Computed values

orthorhombic YAgSTe in Pmm2 by r2SCAN -> hole effective mass (harmonic mean over directions) 0.648 m₀
BiSbSe₃, ultrathin sheet by PBEsol -> hole effective mass (harmonic mean over directions) 0.907 m₀
trigonal ScIn₂YN₄ in P3m1 by PBEsol -> hole effective mass (harmonic mean over directions) 1.121 m₀, isotropic shear modulus μ (Hill approximation) 37.30 GPa, Young's modulus E in the Hill approximation 101.2 GPa, c11 206.2 GPa, c12 118.0 GPa
K2MgSiO4 in F-43m by PBE (remark: doubtful) -> hole effective mass (harmonic mean over directions) 2.048 m₀
ZrNCl in R-3m, -4.5% biaxial strain in the (0001) plane, other dimensions held by rev-vdW-DF2 -> hole effective mass (harmonic mean over directions) 0.672 m₀, energy relative to the unstrained structure 63.94 meV/atom, average in-plane stress (tensile positive) -14.41 GPa
IF3 in Cmc21 by LDA (remark: doubtful) -> hole effective mass (harmonic mean over directions) 1.204 m₀
orthorhombic ordered W₀.₂₅Mo₀.₇₅S₁.₅Te₀.₅ in Imm2 by optB86b-vdW -> hole effective mass (harmonic mean over directions) 2.857 m₀
monoclinic Cd₃Ga₂SiO₈ in Cm by WC (remark: doubtful) -> hole effective mass (harmonic mean over directions) 1.951 m₀
BiSbS3 in C2, +3.6% biaxial strain in the (100) plane, other dimensions held by PBE+D3(BJ) (remark: doubtful: it relaxed to a cell whose proportions differ from the given one's by over 8%) -> hole effective mass (harmonic mean over directions) 0.739 m₀, energy relative to the unstrained structure 14.60 meV/atom, average in-plane stress (tensile positive) 2.396 GPa
ScAlO3 in C2/m by PBE (remark: doubtful) -> hole effective mass (harmonic mean over directions) 2.323 m₀
orthorhombic CuGaAsCl in I2₁2₁2₁, at 4 GPa by PBE (remark: doubtful) -> hole effective mass (harmonic mean over directions) 0.821 m₀
ZnSnBr₆, ultrathin sheet, +1% biaxial strain in its plane by PW91 (remark: doubtful) -> hole effective mass (harmonic mean over directions) 2.682 m₀